formula, symmetry, case, theory, result
Ca₄PtAu, P4/mmm, "(101) facet, 12.1 Å film", vdW-DF-C09, work function 1.80 eV
Ag2In2SeTe3, C2, "Bi substituting for Te (site 1 of 2), 1 in 12", r2SCAN+D4, net spin moment of the cell 1 μB; largest spin moment on one atom 0.306 μB
CaIrO3-type magnesium metasilicate, -, "As_Si, 1 in 12", MGGAC, net spin moment of the cell 1.004 μB; largest spin moment on one atom 0.305 μB
Ba₂Pd₄Sn₃Bi, P4̄m2, "Cd_Sn (4-fold site), 1 in 9", GGA-PBEsol, density of states within about 0.4 eV of the Fermi level 0.530 states/eV per atom